Computed values

reduced-density amorphous InGaZnO4 (ρ = 5.24 g cm⁻³), In atom (bonded to 5 O; 3.98 Å from the defect) at an O vacancy (charge +2; the missing O was bonded to 1 Ga and 2 Zn; nearest metals Zn at 1.9 Å, Zn at 2.0 Å, Ga at 2.2 Å, Zn at 3.3 Å and Ga at 3.5 Å)
functional: r2SCAN
remark: not checked against measurements; a learned potential made the glass; without the cell's charged background, about 0.2 eV higher per unit of positive charge; with the core hole its sign may differ
initial-state In 1s binding-energy shift (relative to its element's mean in the defect-free film): 0.18 eV
initial-state In 1s binding-energy shift (relative to the same atom without the defect): 0.14 eV